Calculated properties

Formula; Space group; Functional; Result
Cu2BeSiTe4; I-42m, No. 121; r2SCAN+rVV10; harmonic mean of the directional hole effective masses 0.216 m_0
IrS2; P42/mnm, No. 136; rSCAN; N(E) within ~0.2 eV of EF 0.873 states/eV per atom